Simulation summary

compound; system; method; remark; log₁₀ of the equilibrium fractional surface coverage of the undissociated molecule at 250 °C, reactions excluded
amorphous SiO2 with 4.1 OH per nm²; "bis(ethylcyclopentadienyl)ruthenium adsorbed on a full inhibitor layer of acetic acid (bound by AcOH + OH* → C2H3O2* + H2O; 3.4 per nm²), 1.45 nm² cell, gas at 10 Pa"; transition-state theory on r2SCAN+rVV10; "not checked against measurements; one patch of a glass that a learned potential made; the slab has a lower form; with estimated vibrations"; -7.4